formula & symmetry & theory & mean Hf–neighbor distance (9 nearest neighbors) [angstrom] & mean Zr–neighbor distance (9 nearest neighbors) [angstrom] \\
\hline
ordered Hf$_{0.25}$Zr$_{0.75}$MoSi & No. 6 & r²SCAN & 2.890 & 2.899 \\